Calculations on Cs₂LiInCl₆ [#164] with TM yield an enthalpy of formation of -1.8 eV atom⁻¹.

With MACE-MPA-0 (machine-learned potential), we obtain for CoSn₄ [#68] an enthalpy of formation of -0.1 eV atom⁻¹.

With MACE-MPA-0+D3(BJ) (machine-learned potential), we obtain for CsPdO₆Cl [#149] an enthalpy of formation of -0.3 eV atom⁻¹.

With DFT-HSE06, we obtain for TiZrBi [#139] an enthalpy of formation of -0.2 eV atom⁻¹.

With DFT-PBEsol, we obtain for YIn₂GaO₆ [#187] an enthalpy of formation of -2.1 eV atom⁻¹.

With DFT-HSE06, we obtain for MnCoNi10 [C2/m] an enthalpy of formation of -0.2 eV atom⁻¹.

Calculations on Ru₃HgSiGe [#139] with DFT-PBEsol yield an enthalpy of formation of -0.2 eV atom⁻¹.

Calculations on Cd3ZnSe4 [P-4m2] with MS1 yield an enthalpy of formation of -0.6 eV atom⁻¹.

Calculations on Hf₂Sn₂SeS [#99] with PET-OMAD-S (machine-learned potential) yield an enthalpy of formation of -0.8 eV atom⁻¹.

With SevenNet-l3i5 (machine-learned potential), we obtain for Ti₈ZnPt₃ [#12] an enthalpy of formation of -0.6 eV atom⁻¹.

With r2SCAN-L, we obtain for Zn₂Si₂P₂SbAs [#5] an enthalpy of formation of -0.2 eV atom⁻¹.

With DFT-HSE06, we obtain for NbAg₃ [#129] an enthalpy of formation of 0.2 eV atom⁻¹.

With DFT-HSE06, we obtain for ordered Hf₀.₂₅Zr₀.₇₅Au₂ [#71] an enthalpy of formation of -0.6 eV atom⁻¹.

With MACE-MPA-0 (machine-learned potential), we obtain for Cs2RbI3 [P-3m1] an enthalpy of formation of -1.7 eV atom⁻¹.

With DFT-PBEsol, we obtain for BaMo₂O₄ [#74] an enthalpy of formation of -1.8 eV atom⁻¹.

With rMS-RPBEl, we obtain for MgZnPbSnS₄ [#10] (remark: doubtful: it includes the strain energy of another functional's geometry) an enthalpy of formation of -0.6 eV atom⁻¹.

With r2SCAN+rVV10, we obtain for Ti₂Bi₅Se₁₂ [#12] an enthalpy of formation of -0.6 eV atom⁻¹.

With BEEF-vdW, we obtain for Mg₃HgIr₂Cu₆ [#160] an enthalpy of formation of -0.1 eV atom⁻¹.

Calculations on BeAl₂Te₃Se [#1] with DFT-PBEsol yield an enthalpy of formation of -0.5 eV atom⁻¹.

Calculations on Ta₂BP [#194] with DFT-PBEsol yield an enthalpy of formation of -0.9 eV atom⁻¹.

With DFT-HSE06, we obtain for TaNbTiSi₆ [#3] an enthalpy of formation of -0.6 eV atom⁻¹.

Calculations on La₄SnS₃ [#139] with rev-vdW-DF2 yield an enthalpy of formation of -1.9 eV atom⁻¹.

Calculations on CrAu₃ [#221] with DFT-HSE06 (remark: doubtful: it includes the strain energy of another functional's geometry) yield an enthalpy of formation of -0.1 eV atom⁻¹.

With MACE-MPA-0 (machine-learned potential), we obtain for VSi₃C₄ [#8] an enthalpy of formation of -0.1 eV atom⁻¹.